First-principles data

Calculations on neutral $\mathrm{V_{Se}}$ (next to 3 Cd and 3 Pb) in Pb$_2$CdSnSe$_4$ (lead cadmium tin selenide) (space group R$\bar{3}$m) (32-atom host supercell, chemical potentials taken from the elemental phases) with r2SCAN+SOC (remark: doubtful: it includes the strain energy of another functional's geometry) yield an E$_{form}$ of 2.32 eV. Calculations on neutral $\mathrm{Mg_{i}}$ in Cd$_5$MgS$_2$Te$_4$ (space group Cm) (24-atom host supercell, chemical potentials taken from the elemental phases) with DFT-r2SCAN yield an E$_{form}$ of 0.76 eV. With DFT-r2SCAN, we obtain for a neutral Nb vacancy (site 3 of 5) in Nb12Al3Sn (space group Pmmm) (32-atom cell, from the pure elements) an E$_{form}$ of 2.49 eV. Calculations on neutral $\mathrm{Y_{i}}$ in K$_2$YBiS$_4$ (potassium yttrium bismuth sulfide) (space group P2/m) (32-atom host supercell, chemical potentials taken from the elemental phases) with DFT-r2SCAN yield an E$_{form}$ of -0.69 eV. With r2SCAN+D3(BJ)-ATM, we obtain for neutral $\mathrm{V_{Sr}}$ in SrZnO$_2$ (strontium zinc oxide) (space group P3$_1$21) (36-atom host supercell, chemical potentials taken from the elemental phases) an E$_{form}$ of 8.34 eV. With DFT-HSE06, we obtain for neutral $\mathrm{Vac_{Ni}}$ in Ta$_2$V$_3$Ni intermetallic (space group R$\bar{3}$m) (24-atom host supercell, chemical potentials taken from the elemental phases) (remark: doubtful: it includes the strain energy of another functional's geometry) an E$_{form}$ of 3.11 eV. With optB88-vdW, we obtain for neutral $\mathrm{Hg_{i}}$ in Hg$_4$CdS$_2$Se$_3$ (space group Imm2) (30-atom host supercell, chemical potentials taken from the elemental phases) (remark: doubtful: it includes the strain energy of another functional's geometry) an E$_{form}$ of 1.89 eV. Calculations on a neutral Te-on-Ga antisite (site 6 of 8) in Ga8TeSe5S2 (space group P1) (32-atom cell, from the pure elements) with r2SCAN+D3(BJ) yield an E$_{form}$ of 2.94 eV. With DFT-r2SCAN, we obtain for neutral $\mathrm{V_{In}}$ (7-fold site) in Co$_3$In$_7$ intermetallic (space group Im$\bar{3}$m) (in the indium-rich limit, using a cell of 40 atoms) an E$_{form}$ of 0.92 eV. With PET-OMAD-S (machine-learned potential), we obtain for neutral $\mathrm{H_{i}}$ in Sc$_2$PdGa$_3$ intermetallic (space group P6$_3$/mmc) (36-atom host supercell, chemical potentials taken from the elemental phases) an E$_{form}$ of 0.21 eV. With PET-OMat-S (machine-learned potential), we obtain for neutral $\mathrm{V_{Ga}}$ (next to 2 N) in Ga$_2$InN$_2$As (space group Imm2) (30-atom host supercell, chemical potentials taken from the elemental phases) an E$_{form}$ of 0.42 eV. Calculations on a neutral Cl vacancy (site 1 of 2) in Cs4Cl3Br (space group I4/mmm) (32-atom cell, from the pure elements) with DFT-r2SCAN yield an E$_{form}$ of 4.67 eV. With vdW-DF2, we obtain for neutral $\mathrm{Mo_{W}}$ (next to 12 Co, 1 Mo and 3 W) in NbW$_2$MoCo$_8$ intermetallic (space group P3m1) (36-atom host supercell, chemical potentials taken from the elemental phases) (remark: doubtful: it includes the strain energy of another functional's geometry) an E$_{form}$ of -0.01 eV. With DFT-HSE06, we obtain for neutral $\mathrm{C_{i}}$ in Ca$_2$PtPd$_3$Al$_4$ intermetallic (space group P$\bar{4}$m2) (30-atom host supercell, chemical potentials taken from the elemental phases) (remark: doubtful: it includes the strain energy of another functional's geometry) an E$_{form}$ of 2.44 eV. With OFR2, we obtain for a neutral Ti-on-In antisite in TiRuRhIn (space group F-43m) (32-atom cell, from the pure elements) (remark: doubtful: it includes the strain energy of another functional's geometry) an E$_{form}$ of -0.80 eV. Calculations on a neutral Li vacancy in KLi2F3 (space group I4/mmm) (54-atom cell, from the pure elements) with DFT-r2SCAN yield an E$_{form}$ of 6.90 eV. With DFT-r2SCAN, we obtain for neutral $\mathrm{C_{i}}$ in fcc Al (27-atom host supercell, chemical potentials taken from the elemental phases) (remark: doubtful) an E$_{form}$ of 1.26 eV. Calculations on neutral $\mathrm{V_{Ga}}$ in AlGaRh$_2$Mn$_2$Ti$_2$ (space group P$\bar{4}$m2) (32-atom host supercell, chemical potentials taken from the elemental phases) with DFT-r2SCAN (remark: doubtful: the cells may be in different spin or electronic states, so their differences needn't come from the stated change) yield an E$_{form}$ of 1.10 eV. With rSCAN, we obtain for neutral $\mathrm{F_{i}}$ in AlGa$_5$As$_5$Sb (space group Pm) (24-atom host supercell, chemical potentials taken from the elemental phases) (remark: doubtful: it includes the strain energy of another functional's geometry) an E$_{form}$ of -2.58 eV. With r2SCAN+rVV10, we obtain for neutral $\mathrm{V_{N}}$ (site 1 of 4) in Al$_5$GaN$_4$P$_2$ (space group P3m1) (36-atom host supercell, chemical potentials taken from the elemental phases) an E$_{form}$ of 5.66 eV. With r2SCAN+SOC, we obtain for neutral $\mathrm{C_{i}}$ in RuCu$_2$Al$_3$ intermetallic (space group P4/mmm) (24-atom host supercell, chemical potentials taken from the elemental phases) an E$_{form}$ of 2.95 eV. With DFT-r2SCAN, we obtain for neutral $\mathrm{Rh_{Cu}}$ (site 4 of 4) in RhPt$_2$Cu$_8$ intermetallic (space group C2/m) (33-atom host supercell, chemical potentials taken from the elemental phases) an E$_{form}$ of 0.34 eV. With DFT-PBEsol, we obtain for neutral $\mathrm{V_{Zn}}$ (site 2 of 3) in ordered Hg$_{0.25}$Zn$_{0.75}$Te (space group Pm) (32-atom host supercell, chemical potentials taken from the elemental phases) an E$_{form}$ of 2.01 eV. Calculations on neutral $\mathrm{V_{Au}}$ (next to 8 Au, 4 Hf and 2 Zr) in ordered Hf$_{0.5}$Zr$_{0.5}$Au (space group P4mm) (32-atom host supercell, chemical potentials taken from the elemental phases) with DFT-r2SCAN yield an E$_{form}$ of 2.09 eV.